Calculated properties

Task: estimate the QSGW with the vertex result for yttrium thiophosphate (YPS$_4$) in P$\bar{1}$.
Answer: bandgap E$_g$ (QSGW + vertex) 3.74 eV and smallest direct gap in vertex-corrected quasiparticle self-consistent GW 3.83 eV